{"compound": "the reaction Al(CH3)F* → AlF* + CH3* on Al/Ni-terminated NiAl(110)", "method": "harmonic transition-state theory on rev-vdW-DF2", "remark": "this method missed its lab check on barriers", "lg(k_fwd/s⁻¹) at 200 °C": 2.8, "lg(k_fwd/s⁻¹) at 300 °C": 4.4, "lg(k_fwd/s⁻¹) at 400 °C": 5.6, "log10 of the reverse reaction rate per site in s⁻¹ at unit coverages and 300 °C": 11.4}
{"compound": "reaction Co(tmeda)Cl2* → Co(CH3N(CH3)CH2CHN(CH3)CH3)Cl2* + H* on Al/Co-terminated CoAl(110)", "system": "tmeda: tetramethylethylenediamine", "method": "harmonic transition-state theory on optB88-vdW//rev-vdW-DF2", "remark": "the same calculation in rev-vdW-DF2 missed its lab check on barriers", "lg(k_fwd/s⁻¹) at 200 °C": -6.3, "lg(k_fwd/s⁻¹) at 300 °C": -3.2, "lg(k_fwd/s⁻¹) at 400 °C": -1.0, "log10 of the reverse reaction rate per site in s⁻¹ at unit coverages and 300 °C": -8.7, "log10 of the probability of reaction per surface impingement from the gas at 300 °C": -4.7}
{"compound": "the reaction CH2CNCH* + O* → CH2CNC* + OH* on Ir(111)", "method": "harmonic transition-state theory on rev-vdW-DF2", "remark": "this method missed its lab check on barriers", "log10 of the forward rate constant in s⁻¹ at 200 °C, per site at unit coverages": -0.9, "log10 of the forward rate constant in s⁻¹ at 300 °C, per site at unit coverages": 1.6, "log10 of the forward rate constant in s⁻¹ at 400 °C, per site at unit coverages": 3.3, "log10 of the reverse reaction rate per site in s⁻¹ at unit coverages and 300 °C": 5.0}
{"compound": "elementary step cyclo[CH(O)CH2CH2CHCHCH]* + O* -> cyclo[CH(O)CH2CHCHCHCH]* + OH* on the Rh(111) surface", "method": "harmonic transition-state theory on RPBE//rev-vdW-DF2", "log10 of the forward rate constant in s⁻¹ at 200 °C, per site at unit coverages": 0.0, "log10 of the forward rate constant in s⁻¹ at 300 °C, per site at unit coverages": 2.3, "log10 of the forward rate constant in s⁻¹ at 400 °C, per site at unit coverages": 4.0, "log10 of the reverse reaction rate per site in s⁻¹ at unit coverages and 300 °C": 4.7}
{"compound": "elementary step Mo(CO)4* → Mo(CO)3* + CO* on the Mo/N termination of β-Mo2N(001)", "method": "harmonic transition-state theory on rev-vdW-DF2", "remark": "this method missed its lab check on barriers; a bond is so stretched that an adsorbate may be little more than its pieces; a ligand is bound by another atom than usual; the saddle has no imaginary mode on a rigid slab", "lg(k_fwd/s⁻¹) at 200 °C": 8.0, "lg(k_fwd/s⁻¹) at 300 °C": 8.8, "lg(k_fwd/s⁻¹) at 400 °C": 9.4}
{"compound": "acac loss from adsorbed SiI3OC(CH3)(CHC(CH3)(O)), giving acac* + SiI3*, on Ni/Si-terminated NiSi(111)", "system": "acac: acetylacetonate", "method": "harmonic transition-state theory on rev-vdW-DF2", "remark": "this method missed its lab check on barriers; a lower, chelated state may have been missed; only an estimate, as no saddle converged", "lg(k_fwd/s⁻¹) at 200 °C": 7.7, "lg(k_fwd/s⁻¹) at 300 °C": 8.6, "lg(k_fwd/s⁻¹) at 400 °C": 9.3}
{"compound": "the reaction Ni(EtCp)* + H* → Ni* + EtCpH* on Si-terminated NiSi2(111)", "system": "EtCpH: 1-ethylcyclopentadiene", "method": "harmonic transition-state theory on r2SCAN+rVV10//rev-vdW-DF2", "remark": "the same calculation in rev-vdW-DF2 missed its lab check on barriers; the path may rise further; only an estimate, as no saddle converged", "log10 of the forward rate constant in s⁻¹ at 200 °C, per site at unit coverages": -2.5, "log10 of the forward rate constant in s⁻¹ at 300 °C, per site at unit coverages": 0.3, "log10 of the forward rate constant in s⁻¹ at 400 °C, per site at unit coverages": 2.2, "log10 of the reverse reaction rate per site in s⁻¹ at unit coverages and 300 °C": 3.5}
{"compound": "CHCHCHCHCCHC* + O* → CCHCHCHCCHC* + OH* on Ru(10-11)", "method": "harmonic transition-state theory on RPBE//rev-vdW-DF2", "log10 of the forward rate constant in s⁻¹ at 200 °C, per site at unit coverages": 0.2, "log10 of the forward rate constant in s⁻¹ at 300 °C, per site at unit coverages": 2.5, "log10 of the forward rate constant in s⁻¹ at 400 °C, per site at unit coverages": 4.1, "log10 of the reverse reaction rate per site in s⁻¹ at unit coverages and 300 °C": 1.5}
{"compound": "reaction CH2CCH* → CH2C* + CH* on Si/Ti-terminated C54-TiSi2(131) (axes a < b < c)", "method": "harmonic transition-state theory on rev-vdW-DF2", "remark": "this method missed its lab check on barriers; a much lower path may exist", "lg(k_fwd/s⁻¹) at 200 °C": 1.7, "lg(k_fwd/s⁻¹) at 300 °C": 3.7, "lg(k_fwd/s⁻¹) at 400 °C": 5.2, "log10 of the reverse reaction rate per site in s⁻¹ at unit coverages and 300 °C": 4.0}
{"compound": "the reaction SiH2I* → SiH2* + I* on Si-terminated tetragonal MoSi2(112)", "method": "harmonic transition-state theory on r2SCAN+rVV10//rev-vdW-DF2", "remark": "the same calculation in rev-vdW-DF2 missed its lab check on barriers", "lg(k_fwd/s⁻¹) at 200 °C": 7.8, "lg(k_fwd/s⁻¹) at 300 °C": 8.6, "lg(k_fwd/s⁻¹) at 400 °C": 9.2, "log10 of the reverse reaction rate per site in s⁻¹ at unit coverages and 300 °C": 3.7}
{"compound": "the reaction Zn(C2H5)* + MoO2F2* → Zn(C2H5)F* + MoO2F* on Mo(110)", "method": "harmonic transition-state theory on r2SCAN+rVV10//rev-vdW-DF2", "remark": "the same calculation in rev-vdW-DF2 missed its lab check on barriers; only an estimate, as no saddle converged", "log10 of the forward rate constant in s⁻¹ at 200 °C, per site at unit coverages": 9.3, "log10 of the forward rate constant in s⁻¹ at 300 °C, per site at unit coverages": 10.0, "log10 of the forward rate constant in s⁻¹ at 400 °C, per site at unit coverages": 10.5, "log10 of the reverse reaction rate per site in s⁻¹ at unit coverages and 300 °C": 10.5}
{"compound": "hydrogen transfer from adsorbed Ta(NH2)I4 to the N-terminated ε-TaN(10-11) surface to form adsorbed Ta(NH)I4", "method": "harmonic transition-state theory on RPBE//rev-vdW-DF2", "remark": "the barrier may be far too high, as the path may not begin at the reactant's lowest pose", "lg(k_fwd/s⁻¹) at 200 °C": 2.4, "lg(k_fwd/s⁻¹) at 300 °C": 4.2, "lg(k_fwd/s⁻¹) at 400 °C": 5.5, "log10 of the reverse reaction rate per site in s⁻¹ at unit coverages and 300 °C": -4.5}
{"compound": "bond-breaking step that turns adsorbed SiHCl2 into adsorbed SiCl2 plus hydrogen adatom on Co/Si-terminated CoSi2(110)", "method": "harmonic transition-state theory on RPBE//rev-vdW-DF2", "lg(k_fwd/s⁻¹) at 200 °C": 12.6, "lg(k_fwd/s⁻¹) at 300 °C": 12.8, "lg(k_fwd/s⁻¹) at 400 °C": 12.9, "log10 of the reverse reaction rate per site in s⁻¹ at unit coverages and 300 °C": 12.9}
{"compound": "bond-breaking step that turns adsorbed CH3CHCH into adsorbed CH3CCH plus hydrogen adatom on N/Ti-terminated TiN(100)", "method": "harmonic transition-state theory on rev-vdW-DF2", "remark": "this method missed its lab check on barriers", "lg(k_fwd/s⁻¹) at 200 °C": -3.3, "lg(k_fwd/s⁻¹) at 300 °C": -0.5, "lg(k_fwd/s⁻¹) at 400 °C": 1.4, "log10 of the reverse reaction rate per site in s⁻¹ at unit coverages and 300 °C": 10.5}
{"compound": "reaction acac* + HI* → Hacac* + I* on Ni(111)", "system": "Hacac: acetylacetone (enol), acac: acetylacetonate", "method": "harmonic transition-state theory on rev-vdW-DF2", "remark": "this method missed its lab check on barriers", "log10 of the forward rate constant in s⁻¹ at 200 °C, per site at unit coverages": 11.9, "log10 of the forward rate constant in s⁻¹ at 300 °C, per site at unit coverages": 12.0, "log10 of the forward rate constant in s⁻¹ at 400 °C, per site at unit coverages": 12.1, "log10 of the reverse reaction rate per site in s⁻¹ at unit coverages and 300 °C": 0.1}
{"compound": "the reaction CO* → C* + O* on Al-terminated γ-TiAl(110)", "method": "harmonic transition-state theory on r2SCAN+rVV10//rev-vdW-DF2", "remark": "the same calculation in rev-vdW-DF2 missed its lab check on barriers; the slab's lower magnetic state isn't used", "lg(k_fwd/s⁻¹) at 200 °C": 9.0, "lg(k_fwd/s⁻¹) at 300 °C": 9.6, "lg(k_fwd/s⁻¹) at 400 °C": 10.1, "log10 of the reverse reaction rate per site in s⁻¹ at unit coverages and 300 °C": -8.7, "log10 of the probability of reaction per surface impingement from the gas at 300 °C": 0.0}